compound & case & method & remark & result \\
\hline
Ir2Si-terminated MnP-type IrSi(101) / 7 atomic planes of Ta-terminated rock-salt TaN(111) / Ir2Si-terminated MnP-type IrSi(101) junction & listed from the bottom up, matched at 4:12:4 surface cells, strained by up to 3.1%, each crystal's close-packed rows turned from the last one's by 13° then 13°, the two leads aligned & RPBE & the same calculation in r2SCAN missed its lab check; an idealized interface; a layer is distorted or partly rebuilt; a lower structure may exist & work of adhesion (between the TaN and the upper IrSi) 4.57 J/m² \\
electron-induced dipolar dissociation of gaseous VF$_5$ into F⁻ and VF$_4$⁺ & - & r2SCAN-D4//ωB97X-D3(BJ) & not checked against measurements & thermochemical threshold energy at 0 K 10.01 eV \\
the reaction Rh(acac)* → Rh* + acac* on Al/Rh-terminated RhAl(110) & acac: acetylacetonate & harmonic transition-state theory on optB88-vdW//rev-vdW-DF2 & the same calculation in rev-vdW-DF2 missed its lab check on barriers; an earlier saddle may be higher & log10 of the forward rate constant in s⁻¹ (200 °C) 2.6; log10 of the forward rate constant in s⁻¹ (300 °C) 4.6; log10 of the forward rate constant in s⁻¹ (400 °C) 5.9; log10 of the backward rate constant in s⁻¹ (300 °C, per site at unit coverages) 7.9 \\
amorphous oxide with a metal composition of In:Ga:Zn = 2:1:2 & Zn atom (neighbours O at 1.93, 1.95 and 1.97 Å; H at 1.71 Å; nearest metal Zn at 2.77 Å; 1.71 Å from the defect) at interstitial H (charge -1; as H on metal; nearest metals Zn at 1.7 Å, Zn at 1.7 Å, In at 2.7 Å, In at 3.2 Å and Zn at 3.4 Å) & HSE06 on r2SCAN geometries & such values missed their lab check; a learned potential made the glass; usually not the lowest form at this charge & quadrupole coupling C_Q of ⁶⁷Zn 9.6 MHz; field-gradient asymmetry η 0.31 \\
(100)-oriented orthorhombic Hf$_{0.5}$Zr$_{0.5}$O$_2$ on amorphous SiO$_2$ & Zr atom (bonded to 6 O at 2.05 to 2.46 Å; 2.1 Å from the defect's centre; 3.6 Å into the orthorhombic Hf0.5Zr0.5O2 from the interface) at an O vacancy (charge -2; 1.8 Å into the orthorhombic Hf0.5Zr0.5O2 from the interface) in a stack & r2SCAN ΔSCF on HSE06 geometries & atoms' shifts narrowly missed their lab check; one small model of the interface; the alloy is an ordered stand-in & core-level Zr 3d binding-energy shift (relative to the mean line inside the orthorhombic Hf0.5Zr0.5O2 without the defect) -2.47 eV \\
diffusion of S within the plane of the Σ3 (111)/[1$\bar{1}$0] symmetric tilt GB of FCC Cu & - & r2SCAN & this method missed its lab check & migration barrier of the pair of substitutional S and a vacancy on Cu sites (along [1-10]) 0.75 eV; migration barrier of the pair of substitutional S and a vacancy on Cu sites (along [11-2]) 0.75 eV; migration barrier of the S interstitial or interstitialcy (along [1-10]) 0.43 eV; migration barrier of the S interstitial or interstitialcy (along [11-2]) 0.43 eV \\
polar orthorhombic (Pca21) HfO2 with Ti on 12.5% of the cation sites & (111) film at -2% biaxial strain, one quasi-random Hf28Ti4O64 cell, single domain, axis 1 the long one and 3 along the polarization as counted from fluorite & r2SCAN & not checked against measurements & piezoelectric constant d33,f of a clamped film (along its normal) -3.14 pm/V \\
0°-aligned WSe$_2$ bilayer undergoing interlayer slip from AbA-BcB to AbA-CaC stacking & under a vertical pressure of 8 GPa, sites lettered from the bottom, anions in capitals & r2SCAN+rVV10 & this method missed its lab check & width of a shear domain wall (Frenkel-Kontorova model) 2.18 nm \\
otherwise H-covered Si(001)-2×1 with unrebonded SB steps & reaction Cl* + H* → HCl(g) (recombinative desorption) at two neighbouring atoms of a step's edge (Si-Cl and Ge-H), 4.73 nm² cell & HSE06-D3(BJ)//r2SCAN+rVV10 & r2SCAN+rVV10 missed its lab check on barriers; a spin crossing wasn't calculated; a state with two lone dangling bonds may have a lower, spin-polarized form; its electronic state is in doubt; no saddle was found & activation barrier 2.86 eV \\
a-InGaZnO$_4$ at a low density of 5.24 g/cm³ & Ga atom (bonded to 4 O at 1.81 to 1.85 Å) (the higher in coupling of 2 such), defect-free, quenched sample 8 & r2SCAN with semicore states & such values missed their lab check; a learned potential made the glass & quadrupole coupling C_Q of ⁷¹Ga 13.5 MHz \\
FSG (SiOF) with 7 at.% F (modeled as Si$_{36}$F$_8$O$_{68}$) & one Kr atom, at one cell's bottleneck, centred 2.34 Å from the nearest atom of the undisturbed glass, closest contact Kr to F 2.87 Å & r2SCAN+rVV10 & the glass is a bond-switching model & length of the hop over the barrier 5.4 Å; largest net move of an atom of the glass in the hop over the barrier 0.8 Å; barrier of that single hop from its shallower side (at coarser settings) 0.32 eV; barrier of that single hop from its deeper side (at coarser settings) 0.34 eV \\
the reaction SiI3OH* → SiI3* + OH* on Si-terminated tetragonal WSi2(112) & - & rev-vdW-DF2 & this method missed its lab check; a lower path, on which other bonds change too, may exist; only an estimate, as no saddle converged; further bonds break past the saddle & activation barrier from the adsorbed reactant 0.31 eV; energy of the transition state relative to the gas-phase reactant -0.51 eV \\